Computed values

| Compound | Case | Theory | Remark | Desorption energy of the etch product [eV] |
|---|---|---|---|---|
| (01-12) surface of α-AlF3 at its hexacoordinate site | reaction Al(acac)3* → Al vacancy + Al(acac)3(g) at a top Al atom (originally bonded to 6 F), 1.92 nm² surface cell | rev-vdW-DF2//r²SCAN+rVV10 | not checked against measurements; a state may be metastable; crowded by its periodic images | 4.02 |
| InF3(01-12) | reaction In(CF3COO)2* + F* → In vacancy + InF(CF3COO)2(g) at a top In atom (originally bonded to 6 F), 1.17 nm² cell | HSE06-D3(BJ)//r²SCAN+rVV10 | not checked against measurements; a state may be metastable | 4.58 |
| ScF3(100) at its sixfold site | reaction ScBr* + 2 F* → Sc vacancy + ScF2Br(g) at a top Sc atom (originally bonded to 6 F), 1.62 nm² cell | HSE06-D3(BJ)//r²SCAN+rVV10 | not checked against measurements; includes a rearrangement of the surface; the vacancy's form may be peculiar to r2SCAN+rVV10 | 5.15 |
| HfF4(100) surface | reaction Hf(dmae)* + 3 F* → Hf vacancy + HfF3(dmae)(g) (dmae = 2-dimethylaminoethoxide) at a top Hf atom (originally bonded to 6 F), 1.52 nm² surface cell | rev-vdW-DF2//r²SCAN+rVV10 | not checked against measurements | 3.45 |
| MgF2(110) surface | reaction Mg(OiPr)2* → Mg vacancy + Mg(OiPr)2(g) at a top Mg atom (originally bonded to 5 F), 1.58 nm² surface cell | ωB97M-V//r²SCAN+rVV10 | not checked against measurements; a state may be metastable | 5.82 |
| SnF4(001) surface | reaction Sn(tfac)* + 3 F* → Sn vacancy + SnF3(tfac)(g) (tfac = trifluoroacetylacetonate) at a top Sn atom (originally bonded to 6 F), 1.65 nm² surface cell | HSE06-D3(BJ)//r²SCAN+rVV10 | not checked against measurements | 3.93 |
| CdF2(111) | reaction CdBr2* → Cd vacancy + CdBr2(g) at a top Cd atom (originally bonded to 7 F), 1.50 nm² cell | RPBE//r²SCAN+rVV10 | not checked against measurements | 1.80 |
| fluorinated rutile SnO2(110) surface with F coverage of 9.3 nm⁻² | reaction Sn(OCH3)4* → Sn vacancy + Sn(OCH3)4(g) at a top Sn atom (originally bonded to 5 O and 1 F), 1.29 nm² surface cell | ωB97M-V//r²SCAN+rVV10 | not checked against measurements; a state may be metastable; sensitive to the slab's thickness | 3.82 |
| F-covered monoclinic HfO2(-111), 18.3 F atoms/nm² | reaction Hf(SCH3)* + 3 F* → Hf vacancy + HfF3(SCH3)(g) at a top Hf atom (originally bonded to 6 F; already out on the surface, 6.3 Å from its lattice site), rebuilt surface, 1.31 nm² simulation cell | RPBE//r²SCAN+rVV10 | not checked against measurements; the surface has many rebuilt forms, and lower ones may exist; the surface is metastable, as it has a lower form | -0.28 |
| FeCl2(10-14) surface | reaction Fe(CH3CN)2* + 2 Cl* → Fe vacancy + FeCl2(CH3CN)2(g) at a top Fe atom (originally bonded to 5 Cl), 1.50 nm² surface cell | rev-vdW-DF2//r²SCAN+rVV10 | not checked against measurements; includes a rearrangement of the surface; its electronic state is in doubt; the vacancy's form may be peculiar to r2SCAN+rVV10 | 1.06 |